Calculated properties

At the r²SCAN with HSE06's shift level, amorphous Sb38Ge27S35 (remark: a learned potential made the glass) shows a refractive index at 1550 nm of 4.325.